CaRuIrC2 (I-4m2), 193Ir Mössbauer spectrum by r2SCAN => quadrupole splitting (Ir) 4.65 mm/s, field gradient Vzz (Ir) 30.2 ×10²¹ V/m², field gradient's asymmetry (Ir) 0.00
Pd8Au2Te (C2/m), 197Au Mössbauer spectrum by r2SCAN => quadrupole splitting (Au) -0.05 mm/s, field gradient Vzz (Au) -0.47 ×10²¹ V/m², field gradient's asymmetry (Au) 0.47
Sr7CaIr2O12 (R32), 193Ir Mössbauer spectrum by r2SCAN => quadrupole splitting (Ir) -4.61 mm/s, field gradient Vzz (Ir) -28.7 ×10²¹ V/m², field gradient's asymmetry (Ir) 0.50
Nb14WIr (Cmmm), 193Ir Mössbauer spectrum by r2SCAN => quadrupole splitting (Ir) -0.71 mm/s, field gradient Vzz (Ir) -4.53 ×10²¹ V/m², field gradient's asymmetry (Ir) 0.27
IrPtZnGa (Pmmm), 193Ir Mössbauer spectrum by r2SCAN => quadrupole splitting (Ir) 2.23 mm/s, field gradient Vzz (Ir) 13.1 ×10²¹ V/m², field gradient's asymmetry (Ir) 0.80
Ba5IrBr5 (C2/m), 193Ir Mössbauer spectrum by r2SCAN+rVV10 => quadrupole splitting (Ir) 6.88 mm/s, field gradient Vzz (Ir) 44.4 ×10²¹ V/m², field gradient's asymmetry (Ir) 0.18
NiIrSe4 (P2/m), 193Ir Mössbauer spectrum by r2SCAN+rVV10 => quadrupole splitting (Ir) 1.69 mm/s, field gradient Vzz (Ir) 10.1 ×10²¹ V/m², field gradient's asymmetry (Ir) 0.75
FeCr2IrO8 (Cmmm), 193Ir Mössbauer spectrum by r2SCAN => quadrupole splitting (Ir) -2.63 mm/s, field gradient Vzz (Ir) -15.6 ×10²¹ V/m², field gradient's asymmetry (Ir) 0.77
Ta2Rh2Au (P4/mbm), 197Au Mössbauer spectrum by r2SCAN => quadrupole splitting (Au) 1.44 mm/s, field gradient Vzz (Au) 13.6 ×10²¹ V/m², field gradient's asymmetry (Au) 0.00
Sr6IrPd (C2/m), 193Ir Mössbauer spectrum by r2SCAN+rVV10 => quadrupole splitting (Ir) 0.27 mm/s, field gradient Vzz (Ir) 1.59 ×10²¹ V/m², field gradient's asymmetry (Ir) 0.72
NiPt4Au (P4/mmm), 197Au Mössbauer spectrum by r2SCAN => quadrupole splitting (Au) -0.15 mm/s, field gradient Vzz (Au) -1.44 ×10²¹ V/m², field gradient's asymmetry (Au) 0.00
V4AuGeN2 (P-6m2), 197Au Mössbauer spectrum by r2SCAN => quadrupole splitting (Au) -2.48 mm/s, field gradient Vzz (Au) -23.4 ×10²¹ V/m², field gradient's asymmetry (Au) 0.00
Cu5Au2Zn4 (C2/m), 197Au Mössbauer spectrum by r2SCAN => quadrupole splitting (Au) 0.68 mm/s, field gradient Vzz (Au) 5.74 ×10²¹ V/m², field gradient's asymmetry (Au) 0.88
Rb6AuBr5 (C2/m), 197Au Mössbauer spectrum by r2SCAN+rVV10 => quadrupole splitting (Au) 0.00 mm/s, field gradient Vzz (Au) -0.042 ×10²¹ V/m², field gradient's asymmetry (Au) 0.31
Cu6IrO8Cl (Fm-3m), 193Ir Mössbauer spectrum by r2SCAN => quadrupole splitting (Ir) 0.20 mm/s, field gradient Vzz (Ir) 1.32 ×10²¹ V/m², field gradient's asymmetry (Ir) 0.00
RbAuSe3 (C2/c), 197Au Mössbauer spectrum by r2SCAN+rVV10 => quadrupole splitting (Au) -5.05 mm/s, field gradient Vzz (Au) -47.6 ×10²¹ V/m², field gradient's asymmetry (Au) 0.02